monoclinic HfO2 (P21/c), S on O's site next to S on O's site, charge +1, spin 1/2, on the O site with 3 Hf at a mean 2.08 Å and the O site with 3 Hf at a mean 2.08 Å, about C1 symmetry, nucleus: Hf with 6 O at 2.04 to 2.25 Å and 1 S at 2.55 Å, 5.09 Å from the atom with the most spin
functional: HSE
remark: this charge is never the stable one; the isotropic part lacks core polarization
hafnium-177 hyperfine interaction tensor eigenvalue closest to zero: 79.2 MHz
¹⁷⁷Hf principal hyperfine coupling constant (middle by magnitude): 80.4 MHz
hafnium-177 hyperfine interaction tensor eigenvalue farthest from zero: 109 MHz

ordered Hf0.5Zr0.5O2 (#7), substitutional lanthanum impurity at the zirconium site adjacent to a substitutional tantalum impurity at the hafnium site (La_{Zr}–Ta_{Hf}), polar orthorhombic phase, Hf and Zr in alternate (001) planes, charge -1, spin 1/2, about C1 symmetry, nucleus: Hf with 7 O at 2.05 to 2.26 Å, 3.83 Å from the atom with the most spin
functional: HSE
remark: hardly checked against measurements for such a metal; the isotropic part lacks core polarization
hafnium-177 hyperfine interaction tensor eigenvalue closest to zero: 3.15 MHz
¹⁷⁷Hf principal hyperfine coupling constant (middle by magnitude): 3.31 MHz
hafnium-177 hyperfine interaction tensor eigenvalue farthest from zero: 4.45 MHz